We ran PBEsol ΔSCF on r2SCAN+rVV10 geometries on an F atom (bonded to B, and to Hf of the surface; one of 2 alike) of intact adsorbed BF3 on amorphous HfO₂ with 6.7 F atoms/nm² (surface concentration Γ = 0.84 nm⁻²) (remark: its lab check passed, but had no case like this; one small patch, and a learned potential made the glass; the surface is metastable, as it has a lower form) and found that its F 1s core ionization energy (relative to the vacuum level of the surface with no adsorbate, calibrated using one experimental peak) is 691.88 eV.
We ran PBEsol ΔSCF on r2SCAN+rVV10 geometries on an F atom (bonded to B, and to Zn of the surface; one of 2 alike) of intact adsorbed BF3 on hydroxylated wurtzite ZnO(0001), with 5.6 bridging OH per nm² (coverage 0.92 per nm²) (remark: its lab check passed, but had no case like this; the slab has an unscreened polarization field; the slab's own field lowers the top's lines by roughly 0.2 eV against the substrate's; a bond of the surface opens) and found that its F 1s core ionization energy (relative to the vacuum level of the surface with no adsorbate, calibrated using one experimental peak) is 689.28 eV.
We ran HSE06 ΔSCF on r2SCAN+rVV10 geometries on an F atom (bonded to 3 La of the surface) of reacted ClF3 (split into ClF2 (on La) and F (on La)) on (0001) face of hexagonal-phase La₂O₃ after hydroxylation, with OH at an areal density of 10.0 nm⁻² (surface concentration Γ = 0.83 nm⁻²) (remark: its lab check passed, but had no case like this; one of several forms of this termination; the surface is metastable, as it has a lower form; other products may be lower; a little less sure, as it converged slowly) and found that its F 1s core ionization energy (relative to the vacuum level of the surface with no adsorbate, calibrated using one experimental peak) is 687.40 eV.
When a surface F atom (bonded to Al; 0.1 Å below the adsorbate-free surface's top heavy atom; one of 5 alike) beside intact adsorbed HNMe2 on AlN(0001) slab with three F adatoms per four first-layer Al atoms (surface concentration Γ = 1.00 nm⁻²) is calculated with r2SCAN ΔSCF on r2SCAN+rVV10 geometries (remark: its lab check passed, but had no case like this; the slab has an unscreened polarization field; the slab's own field lowers the top's lines by roughly 0.55 eV against the substrate's; a bond of the surface opens), the F 1s core ionization energy (relative to the vacuum level of the surface with no adsorbate, calibrated using one experimental peak) is 690.48 eV.
We ran PBEsol ΔSCF on HSE06 geometries on an added F atom (bonded to 1 Si at 1.62 Å; 0.6 Å into the Si from the interface) at a regular Si-Si bond with added F (charge 0; spin moment 1 μB; 0.9 Å into the Si from the interface) in a stack of Si4O5N2 on Si(001) (remark: atoms' shifts narrowly missed their lab check; one small model of the interface; the mean of any spin-split line; a bond of the stack has broken) and found that its Si-VBM-referenced F 1s binding energy Eb with single-line calibration to experiment is 685.65 eV.
We ran r2SCAN ΔSCF on r2SCAN+rVV10 geometries on an F atom (in F3S, which has no bond to the surface; bonded to S; F-S 1.58 Å; one of 2 alike) of reacted SF6 (split into F3S (with no bond to the surface), 2 × F (on In) and F (on P)) on clean InP(110) (surface concentration Γ = 0.68 nm⁻²) (remark: its lab check passed, but had no case like this; other products may be lower; less sure, as electrons probably drifted into a level that the hole pulls down) and found that its F 1s core ionization energy (relative to the vacuum level of the surface with no adsorbate, calibrated using one experimental peak) is 692.84 eV.
When an F atom (in C4F4; bonded to C; one of 4 alike) of reacted hexafluorobutadiene (split into 2 × F (on Al) and C4F4 (on Al)) on adsorbate-free Al(111) (surface concentration Γ = 0.91 nm⁻²) is calculated with PBEsol ΔSCF on r2SCAN+rVV10 geometries (remark: its lab check passed, but had no case like this; other products may be lower), the F 1s core-level binding energy relative to EF (calibrated against one experimental peak) is 685.49 eV.
We ran r2SCAN ΔSCF on HSE06 geometries on an added F atom (bonded to 1 Si at 1.59 Å; 2.0 Å into the amorphous SiO2 from the interface) at a Si dangling bond (backed by two O and one Si) with added F (charge 0; 1.7 Å into the amorphous SiO2 from the interface) in a stack of SiO₂/Si(110) (remark: atoms' shifts narrowly missed their lab check; one small model of the interface) and found that its Si-VBM-referenced F 1s binding energy Eb with single-line calibration to experiment is 685.82 eV.
We ran PBEsol ΔSCF on r2SCAN+rVV10 geometries on an F atom (in F4W; bonded to W) of the adsorbed product of the step O-H* + O-WF5* → (O)2WF4* + HF (earlier: WF6 binds at O-H and loses F as HF) on amorphous InGaZnO₄ with 6.9 OH groups/nm² (surface concentration Γ = 0.86 nm⁻²) (remark: its lab check passed, but had no case like this; one small patch, and a learned potential made the glass; the surface is metastable, as it has a lower form; the product may have lower forms; less sure, as electrons probably drifted into a level that the hole pulls down) and found that its F 1s core ionization energy (relative to the vacuum level of the surface with no adsorbate, calibrated using one experimental peak) is 690.46 eV.
When an F atom (in F2S; bonded to S; F-S 1.57 Å) of reacted SF6 (split into F2S (on N) and 4 × F (on Si)) on β-Si₃N₄ (0001) surface without adsorbates (surface concentration Γ = 0.67 nm⁻²) is calculated with PBEsol ΔSCF on r2SCAN+rVV10 geometries (remark: its lab check passed, but had no case like this; the surface is metastable, as it has a lower form; other products may be lower), the F 1s core ionization energy (relative to the vacuum level of the surface with no adsorbate, calibrated using one experimental peak) is 692.80 eV.
We ran r2SCAN ΔSCF on r2SCAN+rVV10 geometries on an F atom (in a molecule with no bond to the surface; bonded to Cl) of intact adsorbed ClF3 on hydroxyl-terminated α-Al₂O₃(0001) at a bridging OH coverage of 15.3 nm⁻² (surface concentration Γ = 0.73 nm⁻²) (remark: its lab check passed, but had no case like this; less sure, as electrons probably drifted into a level that the hole pulls down; a charge-transfer final state, so the main line may lie higher) and found that its F 1s core ionization energy (relative to the vacuum level of the surface with no adsorbate, calibrated using one experimental peak) is 689.59 eV.
When an F atom (bonded to Ga of the surface; F-surface Ga 1.78 Å) of reacted SF6 (split into F3S (on N), F (on N) and 2 × F (on Ga)) on clean GaN(10-10) (surface concentration Γ = 1.01 nm⁻²) is calculated with PBEsol ΔSCF on r2SCAN+rVV10 geometries (remark: its lab check passed, but had no case like this; other products may be lower), the F 1s core ionization energy (relative to the vacuum level of the surface with no adsorbate, calibrated using one experimental peak) is 688.73 eV.
When a surface F atom (bonded to Ti, and to Hf of the adsorbate; level with the adsorbate-free surface's top heavy atom) beside intact adsorbed HfCl4 on fluorine-terminated anatase TiO₂(101) with 5.2 terminal and 5.2 bridging F atoms per square nanometre (surface concentration Γ = 0.86 nm⁻²) is calculated with r2SCAN ΔSCF on r2SCAN+rVV10 geometries (remark: its lab check passed, but had no case like this), the F 1s core ionization energy (relative to the vacuum level of the surface with no adsorbate, calibrated using one experimental peak) is 691.46 eV.
We ran RPBE ΔSCF on r2SCAN+rVV10 geometries on an F atom (bonded to C; one of 3 alike) of intact adsorbed CF3COOH on bare Co(0001) (coverage 1.19 per nm²) (remark: its lab check passed, but had no case like this) and found that its F 1s core-level binding energy relative to EF (calibrated against one experimental peak) is 687.51 eV.
We ran HSE06 ΔSCF on r2SCAN+rVV10 geometries on an F atom (in CHF2; bonded to C; one of 2 alike) of reacted CF2 (turned into CHF2 (with H from the slab, on O)) on 4H-SiC(0001), with one OH on each top Si atom (coverage 1.02 per nm²) (remark: an idealized termination; other products may be lower) and found that its F 1s core ionization energy (relative to the vacuum level of the surface with no adsorbate, calibrated using one experimental peak) is 691.86 eV.
When an F atom (in CF2; bonded to C; one of 2 alike) of reacted CF2 (inserted into a surface Si-Si bond) on silicon (100) surface in the 2×1 reconstruction with one fluorine atom bonded to each dimer atom (surface concentration Γ = 0.85 nm⁻²) is calculated with HSE06 ΔSCF on r2SCAN+rVV10 geometries (remark: other products may be lower), the F 1s core ionization energy (relative to the vacuum level of the surface with no adsorbate, calibrated using one experimental peak) is 692.14 eV.
When an added F atom (bonded to 2 Al at 1.78 to 1.79 Å with an angle of 152°; 1.2 Å into the amorphous Al2O3 from the interface) at an O vacancy with added 2 F (charge 0; 0.9 Å into the amorphous Al2O3 from the interface) in a stack of a-Al₂O₃/(-201) β-Ga₂O₃ heterostructure is calculated with PBEsol ΔSCF on HSE06 geometries (remark: atoms' shifts narrowly missed their lab check; one small model of the interface; the glass has partly ordered), the core-level F 1s binding energy (from the valence band maximum of β-Ga2O3, calibrated to one measured line) is 684.15 eV.
When an F atom (bonded to Si of the surface) of reacted SF4 (split into CH3F3S (with CH3 from the slab, with no bond to the surface) and F (on Si)) on silylated SiO₂ (α-cristobalite, (101) face) with 2.4 –OSi(CH₃)₃ and 2.4 residual OH per nm² (surface concentration Γ = 0.61 nm⁻²) is calculated with PBEsol ΔSCF on r2SCAN+rVV10 geometries (remark: its lab check passed, but had no case like this; one of several forms of this termination; other products may be lower), the F 1s core ionization energy (relative to the vacuum level of the surface with no adsorbate, calibrated using one experimental peak) is 691.01 eV.
When an F atom (bonded to Ti, and to Ru of the surface; one of 2 alike) of intact adsorbed TiF4 on (0001) face of ruthenium with 25% of its hcp hollows filled by oxygen in a 2×2 superstructure (surface concentration Γ = 0.99 nm⁻²) is calculated with r2SCAN ΔSCF on r2SCAN+rVV10 geometries (remark: its lab check passed, but had no case like this; a bond of the surface opens), the F 1s core-level binding energy relative to EF (calibrated against one experimental peak) is 683.75 eV.
We ran HSE06 ΔSCF on r2SCAN+rVV10 geometries on an F atom (bonded to C; F-C 1.37 Å; one of 4 alike) of intact adsorbed hexafluorobutadiene on bare Ge(100), with buckled dimers (p(2×2)) (coverage 0.78 per nm²) (remark: its lab check passed, but had no case like this) and found that its F 1s core ionization energy (relative to the vacuum level of the surface with no adsorbate, calibrated using one experimental peak) is 691.07 eV.
We ran RPBE ΔSCF on r2SCAN+rVV10 geometries on an F atom (bonded to 3 Rh of the surface; one of 2 alike) of the adsorbed product of the step WF5* → WF4* + F* (earlier: WF6 dissociates at its bond to F) on adsorbate-free Rh(111) (surface concentration Γ = 1.01 nm⁻²) (remark: its lab check passed, but had no case like this; the product may have lower forms) and found that its F 1s core-level binding energy relative to EF (calibrated against one experimental peak) is 682.70 eV.
We ran PBEsol ΔSCF on r2SCAN+rVV10 geometries on an F atom (bonded to H, and to W of the surface) of intact adsorbed HF on adsorbate-free W(110) (surface concentration Γ = 0.88 nm⁻²) (remark: its lab check passed, but had no case like this; at best metastable, as a reacted form is lower) and found that its F 1s core-level binding energy relative to EF (calibrated against one experimental peak) is 686.18 eV.
When an added F atom (bonded to 2 Hf at 2.14 Å and 1 Ti at 2.17 Å; 2.0 Å into the amorphous HfO2 from the electrode's outer plane) at F on O's site (2.0 Å into the amorphous HfO2 from the electrode's outer plane) in a stack of TiN(001)/amorphous HfO₂/TiN(001) is calculated with LAK ΔSCF on r2SCAN geometries (remark: atoms' shifts narrowly missed their lab check; one small model of the interface; the stack has a lower, rebuilt form; the oxide's binding energies are probably too high), the Fermi-level-referenced F 1s binding energy (calibrated with one measured line) is 687.27 eV.
When an F atom (bonded to W; one of 6 alike) of intact adsorbed WF6 on amorphous Si2N2O with 1.7 NH2, 3.4 OH and 3.4 NH per nm² (coverage 0.85 per nm²) is calculated with HSE06 ΔSCF on r2SCAN+rVV10 geometries (remark: its lab check passed, but had no case like this; one small patch, and a learned potential made the glass; the surface is metastable, as it has a lower form; a bond of the surface opens; less sure, as electrons probably drifted into a level that the hole pulls down), the F 1s core ionization energy (relative to the vacuum level of the surface with no adsorbate, calibrated using one experimental peak) is 689.59 eV.